r2SCAN+rVV10 run on (Sc, P) co-doped monoclinic Hf0.5Zr0.5O2 (P21/c) with 9.38% Sc and 9.38% P on the cation sites, no applied stress, one SQS realization with cell contents Hf13Zr13Sc3P3O64 finished: effective coordination of P atoms = 4.0, mean bond length of phosphorus atoms = 1.553 angstrom, effective coordination of O atoms = 2.8, mean bond length of oxygen atoms = 2.006 angstrom